With rev-vdW-DF2, we obtain for the splitting of surface-bound AlH3(N(CH3)3) into surface-bound AlH3 and N(CH3)3 fragments on the (110) face of tungsten (remark: this method missed its lab check; the barrier may be too low, as DFT didn't follow the whole path; it probably has a faster way to split) a transition-state energy relative to the adsorbed reactant of 1.43 eV and a transition-state energy relative to the gas-phase reactant of -2.40 eV.
Calculations on the reaction butanal → butanal* (bound by its C and its O) on amorphous HfO2 with 6.7×10¹⁴ OH/cm² (1.19 nm² cell, gas at 10 Pa) with transition-state theory on r2SCAN+rVV10 (remark: this method missed its lab check on sticking probabilities; one patch of a glass that a learned potential made; with estimated vibrations) yield a log10 A (s⁻¹), reaction from the adsorbed state, 250 °C of 12.2 and a log10 of the rate constant from the adsorbed state in s⁻¹ at 250 °C of 8.6.
Calculations on the gas-phase dissociative ionization e⁻ + SiH(OMe)2 → SiH(OMe) + OCH3⁺ (rearranged) + 2 e⁻ with CCSD(T)//ωB97X-D3(BJ) (remark: not checked against measurements) yield a thermodynamic energy threshold E_thr at 0 K of 10.48 eV.
With PBEsol (partly with r2SCAN force constants) + T-matrix and Boltzmann transport, we obtain for a substitutional molybdenum impurity at the aluminum site in AlN (charge +1, 2 unpaired electrons, no free-carrier scattering, 1e20 defects/cm³, averaged over directions) (remark: the same calculation in r2SCAN missed its lab check on dopants that give free carriers; the defect's scattering is probably a little low; leaves out scattering by the defect's spin or reorientation) a reduction in lattice thermal conductivity at 300 K of 61 % and a 300 K thermal resistivity rise due to defects of 5.1 m K/kW.
Calculations on a defect pair of a substitutional tin impurity at the zinc site and a zinc-site vacancy in ZnO (charge +1, spin 1/2, about C1 symmetry, nucleus: Sn with 5 O at 1.92 to 2.28 Å, part of the defect, 4.41 Å from the atom with the most spin) with hybrid DFT (HSE06) yield a site spin magnetisation (Voronoi-cell integration) of 0.000 electrons.
Calculations on the reaction Si-O + HF → Si-F + H-O of one molecule with one Si-O bond in amorphous SiO2 (at one 1.62 Å bond picked for a low transition state, with the attacked Si bonded to 4 O, and the leaving O to 2 Si at an angle of 128° to the bond) with PBE0-D3(BJ) on r2SCAN+rVV10 geometries (remark: a learned potential made the glass) yield a calculated supercell bandgap at the Γ point prior to insertion of the molecule of 8.30 eV, a calculated E_g(Γ) of the cell in the reactant complex of 8.30 eV and a calculated Γ-point electronic gap of the cell in the reaction's final state of 8.21 eV.
Calculations on Ce-doped monoclinic (P21/c) HfO2 with 12.5% of the cation sites substituted, the dopants filling adjacent cation planes in turn, normal to the polar phase's c axis (stress-free, Hf28Ce4O64 cell) with r2SCAN+rVV10 yield an effective coordination of Ce atoms of 6.7, an average bond length of Ce of 2.255 Å, an effective coordination of Hf atoms of 6.7, an average bond length of Hf of 2.132 Å, an effective coordination of O atoms of 3.4 and an average bond length of O of 2.145 Å.
With r2SCAN with semicore states, we obtain for a Ga atom (bonded to 5 O at 1.84 to 2.22 Å) in amorphous In-Ga-Zn oxide (In:Ga:Zn = 1:2:1) (defect-free, quenched sample 3) (remark: such values missed their lab check; a learned potential made the glass) a C_Q (e²qQ/h) of ⁷¹Ga of 19.6 MHz.
With PBEsol on rescaled r2SCAN geometries, we obtain for an isolated [0001] nanowire with a diameter of 1.18 nm, made of MoP (space group P-6m2) (24 atoms per repeat, as Mo12P12) a DOS at E_F of 0.701 states/(eV atom).
Calculations on SrTiO3 perovskite containing 1 strontium vacancy and 1 oxygen vacancy per 4 formula units (lowest arrangement found, stress-free, space group Cm, pseudocubic axes a ≤ b ≤ c) with DFT (LDA) (remark: the same calculation in PBEsol on the r2SCAN+rVV10 structure missed its lab check) yield an ε_∞ along a of 5.62, an electronic dielectric constant ε_∞ along b of 5.44 and an optical permittivity ε_∞ along c of 5.22.
With rev-vdW-DF2//r2SCAN+rVV10, we obtain for AlCl3 on Si0.5Ge0.5(100) with Si–OH and Ge–H on every dimer, arranged on alternate sides of the row (coverage 0.82 per nm², intact) (remark: not checked against measurements; one random arrangement of the alloy; counts from the monomer, though the vapour can be largely dimers) an electronic adsorption energy ΔE_ads, exothermic negative of -1.71 eV.
Calculations on tetragonal (P42/nmc) HfO2 with Al on 12.5% of the cation sites and compensating vacancies on 3.12% of the O sites (clamped to the polar phase's (111) plane at -2% biaxial strain, in its own lowest orientation, one quasi-random Hf28Al4O62 cell) with DFT-PBEsol (remark: not checked against measurements; the tetragonal cell is distorted, and is tetragonal only on average) yield an ε_∞ (mean) of 4.86.
Calculations on AlCl(ads) on Rh(211) with r2SCAN+rVV10//rev-vdW-DF2 (remark: the same calculation in rev-vdW-DF2 missed its lab check on binding energies; the slab's lower magnetic state isn't used) yield a ΔG_ads (harmonic approximation, 200 °C, 10 Pa) of -3.51 eV, a ΔG_ads (harmonic approximation, 300 °C, 10 Pa) of -3.28 eV and a ΔG_ads (harmonic approximation, 400 °C, 10 Pa) of -3.05 eV.
With DFT-PBEsol, we obtain for LuCu2Si2 (space group I4/mmm) (r2SCAN structure) a Fermi velocity averaged over the Fermi surface of 8.20 ×10⁵ m/s.
Calculations on the reaction Cu(hfac)(vtms)* → Cu(vtms)* + hfac* on Cu(111) (hfac: hexafluoroacetylacetonate, vtms: vinyltrimethylsilane, SiC5H12) with harmonic transition-state theory on rev-vdW-DF2 (remark: this method missed its lab check on barriers; a lower minimum than the products' lies just after the saddle) yield a log10 k_b (s⁻¹ per site, unit coverages) at 300 °C of 13.1.
With r2SCAN ΔSCF, we obtain for an In atom (neighbours O at 2.12, 2.15, 2.26 and 2.28 Å; H at 1.72 Å; nearest metal Zn at 3.24 Å; 1.72 Å from the defect) at interstitial H (charge -1; as H on metal; nearest metals In at 1.7 Å, Ga at 2.9 Å, In at 2.9 Å, Ga at 3.4 Å and Ga at 3.5 Å) in a-InGaZnO4 (low density, 5.53 g/cc) (remark: not checked against measurements; a learned potential made the glass; usually not the lowest form at this charge; includes a lasting rearrangement of the glass; without the cell's charged background, about 0.2 eV higher per unit of positive charge) an In 3d core-level binding energy shift relative to the In average in the defect-free film of -0.26 eV.